DFT results

C54 TiSi2(001)/bilayer-graphene coincidence interface with Al at a substitutional Si site, solute coverage 1 atom/0.59 nm², coincidence of 1:4 surface cells, twist angle 0.1°, in-plane strain in graphene of -2.8% and -3.4%, axes ordered a < b < c by r²SCAN+rVV10 (remark: not checked against measurements; an idealized interface, with no sites tried inside the graphene) → segregation energy from a substitutional site in bulk TiSi2 (negative if bound) (most stable site) -0.58 eV
Al substituting for Si at the coincidence interface of C54 TiSi2(001) with Ta-terminated WC-type TaN(0001), one solute atom per 1.38 nm², matched at 7:19 surface cells, rotated by 4.2°, TaN strained by -1.2% and -1.8%, with a the shortest axis and c the longest by PBEsol (remark: not checked against measurements; an idealized interface, with no sites tried inside the TaN) → segregation energy from a substitutional site in bulk TiSi2 (negative if bound) (most stable site) -0.27 eV
C54 TiSi2 with Zn substituted on Ti sites at the (131) twin boundary, in place of one titanium atom 1.3 Å off the boundary plane, one impurity atom per 0.73 nm², indexed with a < b < c by r2SCAN (remark: not checked against measurements) → segregation energy from a substitutional site in bulk TiSi2 (negative if bound) -0.14 eV
Sb replacing Si at the bcc Ta(110)/C54 TiSi2(001) coincidence interface, one solute atom every 1.18 nm², tantalum strained 1.6% and 0.2% to fit a 6:15 ratio of surface cells at 10.7° rotation, in the setting with a shortest and c longest by r2SCAN (remark: not checked against measurements; an idealized interface, with no sites tried inside the Ta) → segregation energy from a substitutional site in bulk TiSi2 (negative if bound) (most stable site) -0.71 eV
substitutional P_Si at the coincidence-site interface of C54-structure TiSi2(001) with TiN(111) terminated by Ti, substituting at Si site lying 1.1 Å from the interface plane, 1 solute per 1.38 nm² of interface area, 7:19 surface unit-cell matching, 4.2° relative rotation, TiN strains -3.1% and -3.6%, a ≤ b ≤ c axis order by r2SCAN (remark: not checked against measurements; an idealized interface, with no sites tried inside the TiN; may not be fully relaxed; the host has moments that may be an artifact; the interface was relaxed in a higher electronic state) → segregation energy from a substitutional site in bulk TiSi2 (negative if bound) -0.24 eV